With r²SCAN+rVV10, we obtain for Th5Au2Bi [I4/mcm, tetragonal] a crystal density of 12.74 g/cc, an energy relative to competing phases of 87 meV/atom, an energy of cohesion of 5.70 eV per atom and a density of states at the Fermi level of 1.17 per eV per atom.